Calculated properties

monoclinic Na₂TaNbO₆ (C2, no. 5) by PW91 => calculated band gap 3.9 eV